Computed values

Li2CeThTe4 (space group P2/m) by r2SCAN+rVV10 → net spin moment 0.0 Bohr magnetons per atom
SnBe2SiP4 (space group I-4) by DFT (r2SCAN) → elastic modulus c16 0.5 GPa
SnCu4Hf (space group F-43m) by DFT (r2SCAN) → ε2 at 0.5 eV excluding the intraband (Drude) term 58, ε2 at 0.75 eV excluding the intraband (Drude) term 66, ε2 at 1 eV excluding the intraband (Drude) term 48, ε2 at 1.25 eV excluding the intraband (Drude) term 36, ε2 at 1.5 eV excluding the intraband (Drude) term 51, ε2 at 2 eV excluding the intraband (Drude) term 28
YbGa2 (space group P6/mmm) by DFT (r2SCAN) → Bader volume averaged over Yb sites 16.8 Å^3, Bader volume averaged over Ga sites 22.2 Å^3
PdPr2RaO5 (space group P4/mbm) by DFT (r2SCAN) (remark: 4f levels left out) → hull distance 0.0 meV/atom, density 8.20 g/cm³, ΔHf (incl. SOC) -2.788 eV/atom
Sc6AtO12 (space group R-3) by DFT (r2SCAN) → Bader volume averaged over Sc sites 8.6 Å^3, Bader volume averaged over At sites 12.8 Å^3, Bader volume averaged over O sites 13.4 Å^3
ZrMgY2 (space group P4/mmm) by DFT (r2SCAN) → modulus of rigidity 27.9 GPa, elastic modulus 69.9 GPa, Poisson's ratio 0.25, density 4.34 g/cm³, bulk modulus B 46.9 GPa, universal anisotropy 1.4
Sc4C2AsS (space group P-6m2) by DFT (r2SCAN) → hyperbolic bandwidth 0.59 eV, avg. Im ε_inter for λ from 800 to 2500 nm 6.6